Calculated properties

When Cu2LaBaAs2 (P-3m1, #164) is calculated with PET-OMat-S (machine-learned potential), the formation energy per atom is -0.84 eV per atom.

We ran DFT (PBEsol) on BaScGaTe4 (P-42m) and found that its formation energy per atom is -1.00 eV per atom.

We ran DFT-LDA on AlIn3Sc2N6 (C2/m, #12) (remark: doubtful: it includes the strain energy of another functional's geometry) and found that its formation energy per atom is -1.17 eV per atom.

When IrKSe2 (R-3m, #166) is calculated with DFT (r2SCAN), the formation energy per atom is -0.77 eV per atom.